DFT results

We ran r2SCAN+rVV10 on the etch step (*O)2SiF2 + HCl(g) → (*O)SiClF2 + *OH (HCl breaking the Si-O back bond; once the site has reacted with 1 HF) on amorphous SiO2 surface with 1.4 free OH/nm² (at the Si that starts bonded to F at 1.58, F at 1.58, O at 1.59 and O at 1.60 Å, whose 1.60 Å bond breaks, 1.45 nm² cell) (remark: one patch of a glass that a learned potential made; one site of one small amorphous model; the surface is metastable, as it has a lower form) and found that its Si-Cl distance at the transition state (a bond that the reaction forms) is 2.49 Å, its O-H distance at the transition state (a bond that the reaction forms) is 1.11 Å, its scissile Cl–H bond length in the transition structure is 1.65 Å, its scissile Si–O bond length in the transition structure is 1.72 Å and its lower bound on the magnitude of the TS imaginary frequency is 361 1/cm.